the reaction HCOOH* → CHOH* + O* on Ru(0001) precovered with 1.9 (MeCp) per nm², 1.59 nm² cell by rev-vdW-DF2 (remark: this method missed its lab check on clean surfaces' barriers; any barrier to entering the layer is left out) => saddle-point energy with respect to the gaseous reactant -0.09 eV